Simulation summary

| compound | space group | case | method | remark | energy relative to the ordered Pc structure [meV atom⁻¹] |
|---|---|---|---|---|---|
| TaNbP2 | P1 | Imm2 order | PET-MAD-S 1.6+D3(BJ) (machine-learned potential) | - | -1.183 |
| Zn3MgO4 | Cm, no. 8 | - | rSCAN | doubtful: it includes the strain energy of another functional's geometry | -0.290 |
| TaNbSb2 | P1 | P1 order | DFT (PBE) | doubtful: it includes the strain energy of another functional's geometry | 0.200 |